Computed values

wurtzite AlN (P63mc), Ca on Al's site, charge +1, spin 1, about Cs symmetry, nucleus: Al with 4 N at 1.85 to 1.91 Å, 1.91 Å from the atom with the most spin, mean of 2 alike
functional: PBEsol on HSE06 geometries
remark: the isotropic part lacks core polarization
²⁷Al isotropic hyperfine coupling constant: -9.42 MHz
b(²⁷Al) = (A∥ − A_iso)/2: 0.21 MHz

alpha-Al2O3 (R-3c, no. 167), complex of a hafnium dopant on an aluminum site and a lanthanum dopant on an aluminum site, charge 0, spin 1/2, about C3 symmetry, nucleus: Al with 6 O at 1.84 to 2.01 Å, 3.57 Å from the atom with the most spin, mean of 3 alike
functional: PBEsol on HSE06 geometries
remark: the isotropic part lacks core polarization
²⁷Al isotropic hyperfine coupling constant: 2.50 MHz
b(²⁷Al) = (A∥ − A_iso)/2: 0.47 MHz